Calculated properties

Calculations on Ag2CuZn (P4mm) with DFT (PBEsol) yield a calculated density of 9.848 g/cc, an avg. NN distance rNN of 2.591 Å, a cell parameter a of 2.901 Å, a cell parameter along the c axis of 6.904 Å and a mean bond length between the Ag site and its 12 nearest neighbours of 2.821 Å.